Computed values

Within DFT-PBEsol, orthorhombic Pd2CuCo9 (Immm) is found to have a formation energy per atom of 0.1 eV per atom.